Calculated properties

trigonal WMo₃S₃Se₅ in P3m1, As(S) (site 3 of 3), 1 in 9 / LAK (remark: doubtful: it includes the strain energy of another functional's geometry) / substitution energy E_sub: 1.78 eV
rhombohedral PdPtTe₂ in R3m, S(Te) (next to 3 Pd), 1 in 14 / SevenNet-0 (machine-learned potential) (remark: doubtful: it includes the strain energy of another functional's geometry) / substitution energy E_sub: 0.20 eV